DFT results

Q: What does HSE06 give for IrWO4 [I41md]?
A: The largest spin moment on one atom is 0.571 μB.

Q: What does PBEsol give for LuLaN2 [R-3m, No. 166] (remark: without LO-TO splitting)?
A: The highest zone-center phonon frequency is 519 cm⁻¹.

Q: What does LDA give for Ti4CN3 [P2/m, No. 10] (remark: doubtful: it includes the strain energy of another functional's geometry)?
A: The formation energy is -1.71 eV per atom.

Q: What does r²SCAN give for KNa5H4F2 [Cm] (remark: doubtful)?
A: The hole mass (harmonic mean over directions) is 2.805 m_e.